Simulation summary

At the MACE-MPA-0 (machine-learned potential) level, PbGe₅ (Cm) shows a max. Γ phonon freq. (computed cell) of 248.3 cm^-1.
According to MACE-MPA-0 (machine-learned potential), Mg2Au2Al (C2/m) has a max. Γ phonon freq. (computed cell) of 340.0 cm^-1.